compound, symmetry, theory, electron effective mass mn* (density of states) [m₀], effective DOS Nc (T = 300 K) [per cm³], energy separation between the two lowest conduction bands [eV], hole effective mass mh* [m₀], hole density-of-states effective mass [m₀], effective DOS Nv (T = 300 K) [per cm³]
Cs2Cu2HfSe4, C222, r2SCAN+rVV10, 0.55, 1e+19, 0.54, 3.0, 5.7, 3.4e+20
La₄NiO₈, Cmmm, r2SCAN+U, 3.5, 1.6e+20, 1.31, 5.0, 8.7, 6.4e+20